Computed values

1. CuSbS2 (Pnma, No. 62): r²SCAN with the gap of HSE06, with independent particles highest principal long-wave refractive index 3.39, energy of the single oscillator that stands for its dispersion 3.9 eV